compound; space group; case; method; remark; result; expt.
Pt2TiS2Se4; C2/m; -; HSE06+D3(BJ); -; formation energy per atom -0.76 eV/atom; -
Zr4NiGe; I422; -; MACE-MPA-0 (machine-learned potential); without LO-TO splitting; maximum zone-center phonon frequency (no LO-TO splitting) 195 1/cm; -
AlAgTe2; P-4m2; -; DFT (LDA); -; softest optical mode frequency at q = 0 (negative if unstable) 39.28 1/cm; -
Al2InB2N5; Imm2; -; SCAN; -; theoretical band gap 2.65 eV; -
SnCaSr; F-43m; -; hybrid DFT (HSE06); -; electron effective mass m* 0.43 m_e; -
Mn2AlGe; I4mm; +1% uniaxial strain along [110]; HSEsol; -; theoretical band gap 0.00 eV; -
Zn2IrSr; R3m; -; SG4; -; mean atomic volume 21.7 A^3/atom; -
PbAlHf4; I422; -; hybrid DFT (HSE06); -; N(E) within ~0.4 eV of E_F 0.451 states/eV per atom; -
ZnAu; P-6m2; -; DFT (PBEsol); -; N(E) within ~0.2 eV of E_F 0.385 states/eV per atom; -
Rh4TiAl5; P4/mmm; on the lattice of Rh4CuAl5; DFT (r2SCAN); -; ρ(300 K) 14.9 μΩ cm; -
Y2Cu2Sn; Cmmm; -; hybrid DFT (HSE06); -; mean atomic volume 21.5 A^3/atom; -
Ga5AsSb4; Cm; on the lattice of In5AsSb4; DFT (r2SCAN); without LO-TO splitting; maximum zone-center phonon frequency (no LO-TO splitting) 184 1/cm; -
Cd3Co2FeRh3Sc3; Imm2; -; PET-OMat-S (machine-learned potential); -; "speed of sound (shear waves, polycrystal) 2.088 km s⁻¹; Θ_D (elastic) 276.5 K"; -
ScIrAg6; Fm-3m; -; r2SCAN+SOC; doubtful; N(E) within ~0.2 eV of E_F 0.481 states/eV per atom; -
cubic FeSrO3; -; +1.5% biaxial strain in the (110) plane; rVV10; -; "N(E) within ~0.2 eV of E_F 0.247 states/eV per atom; near-E_F spin polarization -29.71 %; largest local magnetic moment (spin contribution) 2.838 μB; ΔE vs. the undeformed cell 4.670 meV per atom; avg. in-plane stress (+ = tension) 4.575 GPa"; unstrained FeSrO3 (cubic perovskite, Pm-3m): ordered moment = 2.7 μB (for Fe, spiral order, near-stoichiometric oxygen)
SnAg2GeCl6; R3; -; SevenNet-0 (machine-learned potential); -; mean atomic volume 29.1 A^3/atom; -
CuRb3I2; Immm; -; SG4; without LO-TO splitting; maximum zone-center phonon frequency (no LO-TO splitting) 76 1/cm; -
TaMoRu3Rh3; P-6m2; -; r2SCAN+D3(BJ); -; N(E) within ~0.2 eV of E_F 0.747 states/eV per atom; -
TiIrAs; P-62m; -; TPSS; -; N(E) within ~0.2 eV of E_F 0.810 states/eV per atom; -
PbSrNa2Br6; R3; -; DSH; -; theoretical band gap 6.13 eV; -
Al2CsKSi2; P4mm; -; rSCAN; doubtful: it includes the strain energy of another functional's geometry; formation energy per atom -0.12 eV/atom; -
MnPbSeTe; P4mm; -; TM; not the ground state; magnetic moment 1.25 μB per atom; -
TaV2TiSi4; Pmm2; -; hybrid DFT (HSE06); -; theoretical band gap 0.00 eV; -
MnCd2Cl6; P-31m; -; optPBE-vdW; -; formation energy per atom -1.29 eV/atom; -